Q: What does r2SCAN+U give for CuCo2O4 in I41/amd?
A: The shear modulus is 90 GPa and the Young's modulus of elasticity is 237 GPa.

Q: What does r2SCAN+rVV10 give for Ba4Bi2N in No. 139?
A: The shear modulus is 17 GPa and the Young's modulus of elasticity is 44 GPa.

Task: estimate the r²SCAN result for Zn2Be11S12 in C2.
Answer: shear modulus 50 GPa and Young's modulus of elasticity 124 GPa

Task: estimate the r2SCAN+rVV10 result for ordered SnTe0.25Se0.75 in No. 6.
Answer: shear modulus 19 GPa and Young's modulus of elasticity 46 GPa

Task: estimate the PBEsol result for Zr4MoSi3 in No. 140.
Answer: shear modulus 96 GPa and Young's modulus of elasticity 239 GPa

Q: What does r2SCAN+U give for AlIr2V3O12 in Imm2?
A: The shear modulus is 58 GPa and the Young's modulus of elasticity is 150 GPa.

Task: estimate the r2SCAN+rVV10 result for ordered TiSe0.5S1.5 in No. 164.
Answer: shear modulus 28 GPa and Young's modulus of elasticity 69 GPa

Task: estimate the r²SCAN result for ordered ScSe0.75S0.25 in No. 164.
Answer: shear modulus 55 GPa and Young's modulus of elasticity 138 GPa